DFT results

r2SCAN+SOC gives orthorhombic Y4ZnGa3 (space group Pmm2) a density of states within about 0.4 eV of the Fermi level of 0.808 states/eV per atom.